[r²SCAN] rutile palladium dioxide (remark: the magnetic order is undecided): net spin moment = 0.05 μB per atom
[optB86b-vdW] monoclinic niobium ditelluride in C2/m: net spin moment = 0.00 μB per atom
[r²SCAN] NaNb2O4 in Imm2 (remark: the magnetic order is undecided): net spin moment = 0.05 μB per atom
[r2SCAN+rVV10] Nb4SiSb2 in I4/mcm: net spin moment = 0.00 μB per atom
[HSE06] Bi3AsSe3 in P21/m: net spin moment = 0.00 μB per atom
[r²SCAN] Mn2SnS4 in Pnma: net spin moment = 0.00 μB per atom
[r²SCAN] MnFe14Ge in Cmmm: net spin moment = 2.46 μB per atom
[r²SCAN] CaRhCu in Ima2: net spin moment = 0.00 μB per atom
[r2SCAN+rVV10] CaIn2Bi in P4/mmm: net spin moment = 0.00 μB per atom
[r2SCAN+rVV10] Ni3Bi2Se2 in C2/m: net spin moment = 0.00 μB per atom
[r²SCAN] KCuMnSe3 in P2_1/m (remark: the magnetic order is undecided): net spin moment = 0.53 μB per atom
[HSE06] NaBC in P63/mmc: net spin moment = 0.00 μB per atom
[r²SCAN] K3FeO3 in C2/m: net spin moment = 0.00 μB per atom
[r2SCAN+rVV10] ZnSnF4 in Cmc2_1: net spin moment = 0.00 μB per atom
[HSE06] CaCdO2 in R-3m: net spin moment = 0.00 μB per atom
[optB86b-vdW] Sb4AsTe7 in P-3m1: net spin moment = 0.00 μB per atom
[r²SCAN] ZnAlSbTe in Pca21: net spin moment = 0.00 μB per atom
[r²SCAN] NaCa2LaF8 in I4/mmm: net spin moment = 0.00 μB per atom
[r²SCAN] BiMoO4 in Cmcm: net spin moment = 0.00 μB per atom
[r2SCAN+U] CoP2O7 in P2_1/c (remark: the magnetic order is undecided): net spin moment = 0.10 μB per atom
[r²SCAN] β-diniobium nitride: net spin moment = 0.00 μB per atom
[HSE06] CsCuZrS3 in Cmcm: net spin moment = 0.00 μB per atom
[r2SCAN+rVV10] Zr5Ge2Bi2 in Cmce: net spin moment = 0.00 μB per atom
[r²SCAN] NaBa3O in Amm2 (remark: the magnetic order is undecided): net spin moment = 0.13 μB per atom